Computed values

| crystal | space group | method | bulk modulus B0 [GPa] |
|---|---|---|---|
| Y4Ga2N | I4/mmm | r²SCAN | 77 |
| Ba3Ce2O7 | I4/mmm | r²SCAN | 104 |